Calculated properties

orthorhombic RuTiO4 (space group Cmmm), (0 1 0) face, 13.3 Å thick film by r2SCAN → net magnetic moment μ 0.3 Bohr magnetons per atom